Task: estimate the DFT-r2SCAN result for hexagonal InSc2 (P-62m, #189).
Answer: Sc 3d partial density of states at the Fermi level per eV per Sc atom 0.84, In 5s partial density of states at the Fermi level per eV per In atom 0.012 and In 5p partial density of states at the Fermi level per eV per In atom 0.18

Task: estimate the DFT-r2SCAN result for Gd5Y11O24 (P1).
Answer: K0 146 GPa